DFT results

crystal	symmetry	functional	result
TaRu4Au	F-43m	TM	ΔEf 0.2 eV atom⁻¹
C₆H₆BrNO	P2₁, monoclinic	r2SCAN+D3(BJ)	calculated energy gap 3.9 eV